Crystal  Case  Functional  Remark  Initial-state O 1s core-level shift (CLS) from the mean O binding energy in the defect-free film [eV]  Initial-state O 1s core-level shift (CLS) from the same atom's binding energy in the pristine structure [eV]
low-density amorphous InGaZnO₄ (4.75 g/cm³)  O atom (bonded to 2 Ga and 1 Zn; 3.62 Å from the defect) at an O vacancy (charge +2; the missing O was bonded to 2 Ga and 1 Zn; nearest metals Ga at 2.5 Å, Ga at 2.9 Å, Zn at 3.0 Å, Ga at 3.6 Å and In at 3.8 Å)  r2SCAN meta-GGA  not checked against measurements; a learned potential made the glass; without the cell's charged background, about 0.2 eV higher per unit of positive charge; with the core hole its sign may differ  0.03  0.36